Computed values

reaction Ru(EtCp)2* → Ru(cyclo[C(CH2CH3)CCHCHCH])(EtCp)* + H* on Ru(10-15) precovered with 5.9 CO per nm², simulation cell of 1.69 nm² in the surface plane | RPBE//rev-vdW-DF2 (remark: the barrier may be too low, as DFT didn't follow the whole path; any barrier to entering the layer is left out) | transition-state energy relative to the gas-phase reactant 0.98 eV